DFT results

With MACE-MPA-0 (machine-learned potential), we obtain for Pb<sub>6</sub>S<sub>2</sub>Se<sub>3</sub>Te [P2/m] an incompressibility of 44 GPa.
Calculations on GaAl2N3 [P3m1] (-3% uniaxial strain along [0001]) with MACE-MPA-0 (machine-learned potential) yield a strain energy per atom of 11.97 meV per atom and a uniaxial tensile stress (negative in compression) of -11.73 GPa.
Calculations on Sr<sub>6</sub>Bi<sub>3</sub>IBr<sub>2</sub> [C2/m] (under biaxial strain of +4.5% in the (001) plane, other dimensions fixed) with HSE (remark: without LO-TO splitting) yield a maximum zone-center phonon frequency (no LO-TO splitting) of 121 cm⁻¹.
Calculations on RbCdAs [P4/nmm] with PBEsol on HSE06 bands with spin–orbit coupling yield an electron mobility averaged over all directions at 300 K of 651.0 cm² V⁻¹ s⁻¹, an electron mobility (⊥ c, 300 K) of 751.7 cm² V⁻¹ s⁻¹, a mobility of electrons parallel to the c axis at T = 300 K of 449.4 cm² V⁻¹ s⁻¹, a hole mobility μ<sub>h</sub> at 300 K (averaged over directions) of 50.82 cm² V⁻¹ s⁻¹, an in-plane (ab) hole mobility at 300 K of 71.33 cm² V⁻¹ s⁻¹ and a hole mobility along the c axis at 300 K of 9.809 cm² V⁻¹ s⁻¹.
With rev-vdW-DF2, we obtain for Ti<sub>2</sub>Sn [I4/mmm] ([001]–[100] shear strain: +2.4%) a lowest zone-center optical phonon frequency (negative if imaginary) of 174.2 cm⁻¹.
With PET-MAD-S 1.6+D3(BJ) (machine-learned potential), we obtain for Cs<sub>3</sub>AuBr<sub>2</sub> [I4/mmm] an incompressibility of 12 GPa.
Calculations on Cu<sub>2</sub>InAlSe<sub>4</sub> [I-4] ((001) in-plane biaxial strain of -0.75%) with HSE (remark: without LO-TO splitting) yield a maximum zone-center phonon frequency (no LO-TO splitting) of 350 cm⁻¹.
With HSE12s, we obtain for GeTaSi<sub>2</sub>C<sub>3</sub>Sn [Cm] a calculated bandgap energy of 0.00 eV.